Simulation summary

LAK on r2SCAN geometries predicts that an In atom (bonded to 6 O; 3.70 Å from the defect) at an O vacancy (charge +2; the missing O was bonded to 3 In and 1 Ga; nearest metals In at 2.2 Å, In at 2.3 Å, Ga at 2.3 Å, In at 2.7 Å and In at 3.4 Å) in amorphous InGaZnO4 quenched at 270 K/ps (remark: such values missed their lab check, which had only other elements; a learned potential made the glass; the structure isn't a minimum in HSE06; the sign means little, as η is near 1) has a ¹¹⁵In nuclear quadrupole coupling constant (C_Q) of 281 MHz.
HSE06 on r2SCAN geometries predicts that an In atom (bonded to 7 O; to 6 O without the defect; 3.31 Å from the defect) at interstitial H (charge -1; as a hydroxyl; nearest metals Ga at 2.4 Å, Zn at 2.5 Å, Ga at 2.8 Å, Ga at 2.9 Å and In at 3.0 Å) in amorphous 4:2:3 indium-gallium-zinc oxide (remark: such values missed their lab check, which had only other elements; a learned potential made the glass; it may ionize in a larger cell; metals trap two of the electrons, and in HSE06 such forms are almost never as stable as charge +1; includes a lasting rearrangement of the glass) has a ¹¹⁵In nuclear quadrupole coupling constant (C_Q) of -236 MHz.